ZnNiPtAg (I-4m2), constrained to the MgPtNiZn lattice
functional: DFT (LDA)
net magnetic moment μ: 0.00 μ_B/atom

CsNaCrCl6 (P312), on the lattice of CsNaMoCl6
functional: LDA+U
net magnetic moment μ: 0.20 μ_B/atom